Computed values

Gd3MgH8 (Pm-3m) by r²SCAN => net spin moment 1.86 μB/atom
perovskite TlCrO3 by PBEsol+DMFT at 600 K => percentage of magnetic-ion-derived states at the poorer edge of the DMFT gap E_g, reported as 0 if E_g is zero or set by a wide band 0.0 %, site-averaged persistent magnetic moment μ_Cr in DMFT 2.9 μ_B
CaAlF5 (C2221, #20) by GGA-PBE => computed min. direct gap 6.83 eV
Li13Co6RuO20 (Cm) by r2SCAN+U => formation enthalpy -1.68 eV per atom